{"formula": "surface reaction SiH2OC(CF3)(CHC(CF3)(O))(ads) → hfac(ads) + SiH2(ads) on Ru(0001)", "case": "hfac: hexafluoroacetylacetonate", "xc": "r²SCAN+rVV10//rev-vdW-DF2", "remark": "the same calculation in rev-vdW-DF2 missed its lab check", "activation barrier relative to the adsorbed reactant [eV]": 0.43}
{"formula": "cleavage of adsorbed RhO(chd) into surface-bound RhO and chd fragments on Rh(211)", "case": "chd: 1,3-cyclohexadiene", "xc": "optB88-vdW//rev-vdW-DF2", "remark": "the same calculation in rev-vdW-DF2 missed its lab check; the barrier may be too low, as DFT didn't follow the whole path", "activation barrier relative to the adsorbed reactant [eV]": 0.14}
{"formula": "dissociation of adsorbed RuCl(CO)3 into adsorbed RuCl(CO)2 and adsorbed CO on the Ru/Si-terminated (110) surface of CsCl-type RuSi", "xc": "rev-vdW-DF2", "remark": "this method missed its lab check; the saddle has no imaginary mode on a rigid slab", "activation barrier relative to the adsorbed reactant [eV]": 0.22}
{"formula": "elementary step SiClCH3* → CH3* + SiCl* over the Si termination of C49-TiSi2(021) indexed with a < c < b", "xc": "optB88-vdW//rev-vdW-DF2", "remark": "the same calculation in rev-vdW-DF2 missed its lab check", "activation barrier relative to the adsorbed reactant [eV]": 1.23}
{"formula": "the reaction CHCHC* → CCHC* + H* on Ni(111)", "xc": "r²SCAN+rVV10//rev-vdW-DF2", "remark": "the same calculation in rev-vdW-DF2 missed its lab check", "activation barrier relative to the adsorbed reactant [eV]": 0.82}
{"formula": "the reaction MoCl5* → MoCl4* + Cl* on Mo(110) precovered with 5.3 H per nm²", "case": "1.12 nm² cell", "xc": "r²SCAN+rVV10//rev-vdW-DF2", "remark": "the same calculation in rev-vdW-DF2 missed its lab check on clean surfaces' barriers; it may split as it lands; further bonds break past the saddle", "activation barrier relative to the adsorbed reactant [eV]": 0.02}
{"formula": "reaction SiH3N(CH3)2* → N(CH3)2* + SiH3* on Si-terminated IrSi(011) (axes b < a < c) precovered with 3.8 PF3 per nm²", "case": "periodic surface cell of 1.57 square nanometres", "xc": "rev-vdW-DF2", "remark": "this method missed its lab check on clean surfaces' barriers; only an estimate, as no saddle converged", "activation barrier relative to the adsorbed reactant [eV]": 1.49, "transition-state energy relative to the gas-phase reactant [eV]": 0.76}
{"formula": "the reaction CH2C(C)N* → CH2CC* + N* on Si-terminated hexagonal MoSi2(10-11)", "xc": "rev-vdW-DF2", "remark": "this method missed its lab check", "activation barrier relative to the adsorbed reactant [eV]": 1.50}
{"formula": "surface decomposition of CHCHCHCCH* to CHCCHCHC* + H* on the Si termination of NbSi2(10-12)", "xc": "rev-vdW-DF2", "remark": "this method missed its lab check", "activation barrier relative to the adsorbed reactant [eV]": 0.85}
{"formula": "loss of one H atom from adsorbed CH2NH2 to the Ir(111) surface, leaving CH2NH* and H*", "xc": "optB88-vdW//rev-vdW-DF2", "remark": "the same calculation in rev-vdW-DF2 missed its lab check", "activation barrier relative to the adsorbed reactant [eV]": 1.29}
{"formula": "surface decomposition of CH3NH* to CH3N* + H* on the Si termination of CoSi2(111)", "xc": "r²SCAN+rVV10//rev-vdW-DF2", "remark": "the same calculation in rev-vdW-DF2 missed its lab check", "activation barrier relative to the adsorbed reactant [eV]": 1.58}
{"formula": "the reaction CoF* → Co* + F* on Co/Si-terminated CoSi(100)", "xc": "RPBE//rev-vdW-DF2", "remark": "the saddle has no imaginary mode on a rigid slab", "activation barrier relative to the adsorbed reactant [eV]": 0.42}